At the vdW-DF-cx level, BaMg6Al2 intermetallic (P4/mmm, tetragonal) shows a density of states within about 0.2 eV of the Fermi level of 0.423 states/eV per atom.

According to OFR2, Sc2N (P63mc) (+1.2% biaxial strain in the (11-20) plane) has a density of states within about 0.2 eV of the Fermi level of 0.747 states/eV per atom, an energy relative to the unstrained cell of 2.862 meV/atom and a mean in-plane stress, positive in tension of 2.688 GPa.

At the HSE06 level, Au6In intermetallic (P4/mmm, tetragonal) shows a density of states within about 0.2 eV of the Fermi level of 0.280 states/eV per atom.

According to HSE06, niobium gallium phosphide (Nb2GaP) (R-3m, rhombohedral) has a density of states within about 0.2 eV of the Fermi level of 0.481 states/eV per atom and a mean Fermi velocity of 4.997 10⁵ m/s.

According to GGA-PBEsol, titanium iridium arsenide (TiIrAs) (P-62m, hexagonal) has a density of states within about 0.2 eV of the Fermi level of 0.812 states/eV per atom, a shear modulus (Hill average) of 77.12 GPa, a Young's modulus (Hill average) of 206.7 GPa, an elastic constant C11 of 344.7 GPa, an elastic constant C12 of 173.3 GPa and an elastic constant C13 of 160.1 GPa.

At the GGA-PBEsol level, Rh2Al3 intermetallic (I4/mmm, tetragonal) shows a density of states within about 0.2 eV of the Fermi level of 0.558 states/eV per atom, a Drude plasma energy (mean over directions) of 4.287 eV, a Drude plasma energy (in the basal plane) of 4.944 eV, a Drude plasma energy (along c) of 2.502 eV, a resistivity times mean free path, ρλ (mean over directions) of 11.08 10⁻¹⁶ Ω m² and a resistivity times mean free path, ρλ (in the basal plane) of 8.373 10⁻¹⁶ Ω m².

According to optPBE-vdW, yttrium platinum antimonide (YPt6Sb) (P4/mmm, tetragonal) has a density of states within about 0.2 eV of the Fermi level of 0.459 states/eV per atom.

At the HSE06 level, C2GePb2Sn (P3m1, trigonal) shows a density of states within about 0.2 eV of the Fermi level of 0.305 states/eV per atom.

According to r²SCAN, SrNiAuAg (R3m) has a density of states within about 0.2 eV of the Fermi level of 0.501 states/eV per atom and a mean Fermi velocity of 5.472 10⁵ m/s.

At the AM05+SOC level, TiCrNiAl intermetallic (F-43m, cubic) (+2.4% uniaxial strain along [001], other dimensions held) shows a density of states within about 0.2 eV of the Fermi level of 1.837 states/eV per atom, a largest spin moment on one atom of 2.196 μB and a largest orbital moment on one atom, in size of 0.021 μB.

At the GGA-PBEsol level, NaBe4Sb3 (R-3m) shows a density of states within about 0.2 eV of the Fermi level of 0.124 states/eV per atom, a shear modulus (Hill average) of 15.72 GPa, a Young's modulus (Hill average) of 42.30 GPa, an elastic constant C11 of 88.56 GPa, an elastic constant C12 of 42.42 GPa and an elastic constant C13 of 21.79 GPa.

According to optB88-vdW, Ba2RhPd intermetallic (R3m, rhombohedral) (+0.75% uniaxial strain along [1-100]) has a density of states within about 0.2 eV of the Fermi level of 0.654 states/eV per atom and a mean Fermi velocity of 2.682 10⁵ m/s.

According to r²SCAN+SOC, Ca2Rh3Zn intermetallic (R-3m, rhombohedral) has a density of states within about 0.2 eV of the Fermi level of 0.734 states/eV per atom.

According to r²SCAN, cadmium lead tin telluride (CdPbSn2Te4) (P2/m, monoclinic) (on the lattice of MgPbSn2Te4) has a density of states within about 0.2 eV of the Fermi level of 0.105 states/eV per atom.

At the GGA-PBEsol level, Li3YSb2 (P-3m1) shows a density of states within about 0.2 eV of the Fermi level of 0.068 states/eV per atom.

At the rSCAN level, zirconium aluminum germanide (ZrAlGe) (P-62m, hexagonal) shows a density of states within about 0.2 eV of the Fermi level of 0.609 states/eV per atom.

According to r²SCAN, strontium gallium tin silicide (Sr3Ga2SnSi) (Imm2, orthorhombic) (+1.5% shear strain between [001] and [100]) has a density of states within about 0.2 eV of the Fermi level of 0.277 states/eV per atom, an energy relative to the unstrained cell of 0.634 meV/atom and a shear stress of 0.465 GPa.

According to r²SCAN, NbRh intermetallic (P2/m, monoclinic) (at 12 GPa) has a density of states within about 0.2 eV of the Fermi level of 0.909 states/eV per atom.

According to r²SCAN+SOC, vanadium lead oxide (VPbO2) (R-3m, rhombohedral) (+3% uniaxial strain along [1-100]) has a density of states within about 0.2 eV of the Fermi level of 0.503 states/eV per atom, a largest spin moment on one atom of 1.773 μB and a largest orbital moment on one atom, in size of 0.049 μB.

According to TPSS, CaAu2In intermetallic (Fm-3m, cubic) has a density of states within about 0.2 eV of the Fermi level of 0.379 states/eV per atom and a mean Fermi velocity of 9.767 10⁵ m/s.

At the LDA level, ZrNi2Cu3 intermetallic (P6/mmm, hexagonal) shows a density of states within about 0.2 eV of the Fermi level of 0.561 states/eV per atom.

At the r²SCAN level, YScGa intermetallic (P4/nmm, tetragonal) (on the lattice of YScSn) shows a density of states within about 0.2 eV of the Fermi level of 1.159 states/eV per atom, a Drude plasma energy (mean over directions) of 2.258 eV, a Drude plasma energy (in the basal plane) of 2.458 eV, a Drude plasma energy (along c) of 1.792 eV, a resistivity times mean free path, ρλ (mean over directions) of 22.12 10⁻¹⁶ Ω m² and a resistivity times mean free path, ρλ (in the basal plane) of 19.18 10⁻¹⁶ Ω m².

According to r²SCAN, TiNi2Al3 intermetallic (P4/mmm, tetragonal) (on the lattice of CoNi2Al3) has a density of states within about 0.2 eV of the Fermi level of 0.422 states/eV per atom.

According to WC, Ag2Zn3 intermetallic (R-3m, rhombohedral) has a density of states within about 0.2 eV of the Fermi level of 0.224 states/eV per atom.